Calculated properties

TlInZnSiTe4 (I222) | BEEF-vdW | volume per atom: 32.6 Å³/atom
Fe2AsPTe2 (P-1) | DFT-HSE06 | volume per atom: 16.9 Å³/atom
Na$_{2}$InGaS$_{4}$ (I$\bar{4}$2m) | DFT-PBEsol | volume per atom: 24.7 Å³/atom
Pb$_{2}$Si (Imma) | DFT-PBEsol | volume per atom: 31.9 Å³/atom
Sn2Pt2S6TeSe (Cm) | r2SCAN+D3(BJ) | volume per atom: 22.3 Å³/atom
K$_{2}$PbGeBr$_{6}$ (R3), at 3 GPa | DFT-PBEsol | volume per atom: 30.3 Å³/atom
Ge2Si (Imm2), -1.5% uniaxial strain along [001] | DFT-PBEsol | volume per atom: 21.6 Å³/atom
CaVPt$_{2}$Sn (I$\bar{4}$m2) | DFT-HSE06 | volume per atom: 19.8 Å³/atom
K2RbSc3Te6 (Cm) | DFT-PBEsol | volume per atom: 32.0 Å³/atom
TaRh$_{2}$ (Cmcm) | r2SCAN+SOC | volume per atom: 15.0 Å³/atom
Cs$_{2}$LiRhF$_{6}$ (P$\bar{3}$m1) | DFT-r2SCAN | volume per atom: 17.2 Å³/atom
Mg2Zr2Al (I4/mmm) | DFT-PBEsol | volume per atom: 20.6 Å³/atom